Formula	Space group	Theory	Result
LaO3Sc	#167	PW91	formation enthalpy -3.62 eV/atom
AgNaO6Rb2Ti2	#5	DFT-r2SCAN	CBM effective mass 1.04 m_0